Calculated properties

crystal  symmetry  system  method  a [Å]  c-axis length [Å]  density ρ [g/cm³]  average distance from each atom to its closest neighbor [Å]  minimum first-shell distance around Al [Å]  longest Al–neighbour distance in the first coordination sphere [Å]
Sc2In2Al3N7  R3m  -1.5% biaxial strain in the (0001) plane  PBEsol  3.032  53.33  5.848  2.132  2.067  2.101